DFT results

Task: estimate the DFT-r2SCAN result for Ti5Ni4Pd2Al (No. 44).
Answer: average volume per atom 13.9 A^3/atom

Task: estimate the DFT-HSE06 result for Mg2Rh2Al (No. 127) (remark: doubtful: it includes the strain energy of another functional's geometry).
Answer: ΔEf -0.78 eV/atom